Simulation summary

ordered Na0.25Li0.75Br [#221] by DFT-LDA => calculated electronic band gap 4.73 eV
ordered Cd0.25Zn0.75Se0.5Te0.5 [#160], +0.75% uniaxial strain along [11-20] by HSE06 hybrid DFT => calculated electronic band gap 0.88 eV
LaInF6 (lanthanum indium fluoride) [#225] by HSE06 hybrid DFT => calculated electronic band gap 8.14 eV
CaLaMg4 [Immm] by HSE06 hybrid DFT => formation energy per atom -0.06 eV atom⁻¹